Compound; Symmetry; System; Method; Remark; Formation enthalpy [eV]
AgCu2Cl4; P-42m; neutral Ag vacancy, 28-atom cell, from the pure elements; HSE; doubtful: it includes the strain energy of another functional's geometry; 0.9